| crystal | space group | system | theory | remark | result |
|---|---|---|---|---|---|
| gaseous SnF2I | - | name: difluoroiodotin | binary-encounter-Bethe (BEB) theory on Hartree-Fock orbitals with an ωB97M-V threshold | not checked against measurements | maximum of the total ionization cross section σ_ion(E) for electron collisions 9.47 Å²; electron energy E_max at peak ionization cross section 73 eV |
| clean Si(001)-2×1, strained by −1.5% in its plane | - | reaction SiH2Cl2(g) → SiHCl2* + H* (dissociative adsorption) at the two atoms of one dimer (bare Si and bare Si), 2.29 nm² cell | r2SCAN+rVV10 | - | length of the newly formed Si-Si bond in the product 2.32 angstrom; product-state bond length of the newly formed H–Si bond 1.49 angstrom |
| Cl⁻ formation from gaseous AlHCl by electron-induced ion-pair dissociation, leaving AlH⁺ | - | - | PBE0-D3(BJ)//ωB97X-D3(BJ) | not checked against measurements | 0 K thermochemical threshold energy 8.38 eV |
| monoclinic hafnium zirconate | Pc | Ga substituting for Hf (GaHf), total magnetic moment 1 μB for q = -2 and 0 μB for q = -3 | r2SCAN | one charge is never the lowest (negative U); the same atoms are lower as another defect; the host also self-traps holes; such energies were too low in their lab check | photon energy of vertical emission on hole capture at charge -3, if radiative 2.89 eV |
| α-gallium mononitride | - | vacancy on the Ga sublattice, defect charge -3, conc. 1E20 cm-3, temp. 300 K, relaxation-time approx., w/o free-carrier scattering | PBEsol (partly with r2SCAN force constants) + T-matrix and Boltzmann transport | the same calculation in r2SCAN missed its lab check on dopants that give free carriers; the defect's scattering is probably a little low; a lower structure may have been missed; this charge state may not be the stable one | 50% accumulation frequency of the lattice thermal conductivity 1.8 THz; phonon mean free path at 50% cumulative thermal conductivity 830 nm |
| cubic copper | Fm-3m | substitutional-interstitial W-O pair (W on the Cu site), cell with 108 lattice sites, defect–defect distance 1.89 Å, 3 bridging host atoms, O 3-fold coordinated to Cu | r2SCAN | not checked against measurements | binding energy (positive for attraction) 0.446 eV |
| Ru(0001)-(2×2) with 0.25 ML of O in hcp sites | - | surface O atom (bonded to 3 Ru, and to Ta of the adsorbate; 0.1 Å above the adsorbate-free surface's top heavy atom) beside intact adsorbed TaCl5, adsorbate coverage of 0.99 per nm² | PBEsol ΔSCF on r2SCAN+rVV10 geometries | its lab check passed, but had no case like this | EB(O 1s) (EF = 0, calibrated to one experimental line) 531.30 eV |
| amorphous In-Zn oxide (In:Zn = 1:2) | - | In atom (bonded to 4 O and 1 H; to 5 O without the defect; 1.93 Å from the defect) at an O vacancy holding one H (charge +1; as H on metal; the missing O was bonded to 4 In; nearest metals In at 1.9 Å, In at 2.2 Å, In at 2.5 Å, Zn at 2.9 Å and In at 2.9 Å) | r2SCAN | not checked against measurements; a learned potential made the glass; without the cell's charged background, about 0.2 eV higher per unit of positive charge; with the core hole its sign may differ | initial-state chemical shift of the In 1s binding energy from its mean in the defect-free film 0.85 eV; initial-state indium 1s core-electron binding energy minus that of the same atom without the defect 0.42 eV |